According to r2SCAN, the (111) face of Al7Ti (#225) has a surface energy of 0.89 J/m2.